Calculated properties

Formula, Symmetry, Case, Functional, Remark, Result
Ir8MnRe, No. 83, "spin spiral, turn angle 120°", r²SCAN, doubtful, E − E(FM start) 11.38 meV per Mn atom
Rh3NiCu2, P4mm, -, DFT-LDA, -, density of states within about 0.2 eV of the Fermi energy 1.315 states/eV per atom
Al4GaSiY2, No. 38, -, GGA-PBEsol, -, elastic-constant Debye temperature TD 382.1 K
CrGa5Y, No. 123, non-spin-polarized, r²SCAN, -, calculated E_gap 0.00 eV
Al2Ir2La, No. 139, -, SOGGA, -, heat of formation -0.72 eV per atom
Bi2Pb2S7, No. 74, -, r²SCAN, -, heat of formation -0.16 eV per atom
Ca2O6SZn, No. 148, -, r²SCAN, -, cell volume per atom 10.1 Å^3/atom
O6PbSr2Ti, No. 146, lattice parameters set to Sr2ZrPbO6 values, DFT-LDA, -, average electron effective mass 0.52 m0